DFT results

formula	symmetry	functional	result	lab value
antiperovskite Sc3InC	Pm-3m	DFT-r2SCAN	mass per unit volume 4.64 g/cm^3; ΔE vs. competing phases -177 meV atom⁻¹; crystal binding energy relative to isolated atoms 5.23 eV atom⁻¹; density of states at the Fermi level 0.07 per eV per atom	-
LiRhGeO4	Imma	DFT-r2SCAN	mass per unit volume 5.63 g/cm^3; ΔE vs. competing phases -58 meV atom⁻¹; crystal binding energy relative to isolated atoms 4.86 eV atom⁻¹	LiRhGeO4 (spinel): density 5.55 g/cm³ (X-ray density)
KO (potassium peroxide)	P-62m	DFT-PBE	mass per unit volume 2.42 g/cm^3; ΔE vs. competing phases 24 meV atom⁻¹; crystal binding energy relative to isolated atoms 3.02 eV atom⁻¹	KO (Cmce): density 2.4 g/cm³
PaNSe	R-3m	r2SCAN+rVV10	mass per unit volume 8.64 g/cm^3; ΔE vs. competing phases 139 meV atom⁻¹; crystal binding energy relative to isolated atoms 6.71 eV atom⁻¹	-
KLiTe	P4/nmm	DFT-r2SCAN	mass per unit volume 3.20 g/cm^3; ΔE vs. competing phases -57 meV atom⁻¹; crystal binding energy relative to isolated atoms 2.83 eV atom⁻¹	-
CsZnRh2Te6	P-31m	DFT-r2SCAN	mass per unit volume 5.43 g/cm^3; ΔE vs. competing phases 158 meV atom⁻¹; crystal binding energy relative to isolated atoms 3.13 eV atom⁻¹; density of states at the Fermi level 0.42 per eV per atom	-
SrMg2Br6	P-31m	r2SCAN+rVV10	mass per unit volume 3.84 g/cm^3; ΔE vs. competing phases 33 meV atom⁻¹; crystal binding energy relative to isolated atoms 3.51 eV atom⁻¹	-
tetragonal scheelite BVO	-	r2SCAN+rVV10	mass per unit volume 7.13 g/cm^3; ΔE vs. competing phases -76 meV atom⁻¹; crystal binding energy relative to isolated atoms 5.32 eV atom⁻¹	BiVO4 (pucherite, Pbcn): density 6.57 g/cm³
Co3O2(BO3)	P2/m	r2SCAN+U	mass per unit volume 5.36 g/cm^3; ΔE vs. competing phases 28 meV atom⁻¹	-
LaMg2Ga2	I4/mmm	DFT-r2SCAN	mass per unit volume 4.74 g/cm^3; ΔE vs. competing phases -20 meV atom⁻¹; crystal binding energy relative to isolated atoms 3.13 eV atom⁻¹; density of states at the Fermi level 0.33 per eV per atom	-
UAsS	P4/nmm	DFT-r2SCAN	mass per unit volume 8.91 g/cm^3; ΔE vs. competing phases -124 meV atom⁻¹; crystal binding energy relative to isolated atoms 5.25 eV atom⁻¹; density of states at the Fermi level 0.53 per eV per atom	density 9.326 g/cm³ (PbFCl type, X-ray diffraction)
Rb2NaRuBr6	P-3m1	DFT-r2SCAN	mass per unit volume 3.85 g/cm^3; ΔE vs. competing phases 15 meV atom⁻¹; crystal binding energy relative to isolated atoms 3.02 eV atom⁻¹	-
Rb2HgBr4	P21	r2SCAN+rVV10	mass per unit volume 4.47 g/cm^3; ΔE vs. competing phases 15 meV atom⁻¹; crystal binding energy relative to isolated atoms 2.57 eV atom⁻¹	-
YFe4Sb2	P42/mnm	DFT-r2SCAN	mass per unit volume 7.45 g/cm^3; crystal binding energy relative to isolated atoms 4.17 eV atom⁻¹; density of states at the Fermi level 0.543 per eV per atom	-
Na2Si2O5 (sodium disilicate)	Ccc2	DFT-r2SCAN	mass per unit volume 2.46 g/cm^3; crystal binding energy relative to isolated atoms 5.57 eV atom⁻¹	Na2Si2O5 (natrosilite (β), P21/c): density 2.48 g/cm³ (measured specific gravity)
Na3Ca3GaP4	P63mc	DFT-r2SCAN	mass per unit volume 2.50 g/cm^3; ΔE vs. competing phases -30 meV atom⁻¹; crystal binding energy relative to isolated atoms 3.32 eV atom⁻¹	Na3Ca3GaP4 (phase not stated): density 2.48 g/cm³ (200 K, hexagonal, X-ray density)
Gd2RhAl6Si4	R-3m	DFT-r2SCAN	mass per unit volume 4.55 g/cm^3; ΔE vs. competing phases 5 meV atom⁻¹; crystal binding energy relative to isolated atoms 4.65 eV atom⁻¹; density of states at the Fermi level 0.26 per eV per atom	-
RhCuZn2	Fm-3m	DFT-r2SCAN	mass per unit volume 9.56 g/cm^3; crystal binding energy relative to isolated atoms 3.38 eV atom⁻¹; density of states at the Fermi level 0.39 per eV per atom	-
K3Fe2F7	I4/mmm	DFT-r2SCAN	mass per unit volume 3.37 g/cm^3; ΔE vs. competing phases 30 meV atom⁻¹; crystal binding energy relative to isolated atoms 4.23 eV atom⁻¹	-
CrV3O5F	P1	r2SCAN+rVV10	mass per unit volume 4.96 g/cm^3; ΔE vs. competing phases 31 meV atom⁻¹; crystal binding energy relative to isolated atoms 6.00 eV atom⁻¹	-
Mn3Ti3O8	P43212	r2SCAN+U	mass per unit volume 4.46 g/cm^3; ΔE vs. competing phases 16 meV atom⁻¹	-
Ra2SrWO6	C2/m	DFT-r2SCAN	mass per unit volume 8.30 g/cm^3; crystal binding energy relative to isolated atoms 5.92 eV atom⁻¹	-
K2PdI6	Fm-3m	r2SCAN+rVV10	mass per unit volume 4.67 g/cm^3; ΔE vs. competing phases 21 meV atom⁻¹; crystal binding energy relative to isolated atoms 2.50 eV atom⁻¹	-
La2Y3P4	R-3m	DFT-r2SCAN	mass per unit volume 4.61 g/cm^3; crystal binding energy relative to isolated atoms 5.37 eV atom⁻¹	-